PBE0-D3(BJ) run on gas-phase reaction BaCp2 → BaCp + Cp finished: shortest Ba-C distance to the leaving group in the reactant geometry = 2.909 Å, longest Ba-C(leaving ligand) distance in the reactant geometry = 2.955 Å, total Wiberg-Mayer bond order to the leaving ligand = 0.38, Bader fragment charge of the leaving ligand before dissociation = -0.73 e, non-ZPE-corrected dissociation energy to fragments in their unrelaxed geometries = 393 kJ/mol
PBE0-D3(BJ) run on gas-phase reaction Ba(MeCp)2 → Ba(MeCp) + MeCp finished: shortest Ba-C distance to the leaving group in the reactant geometry = 2.901 Å, longest Ba-C(leaving ligand) distance in the reactant geometry = 2.950 Å, total Wiberg-Mayer bond order to the leaving ligand = 0.37, Bader fragment charge of the leaving ligand before dissociation = -0.73 e, non-ZPE-corrected dissociation energy to fragments in their unrelaxed geometries = 377 kJ/mol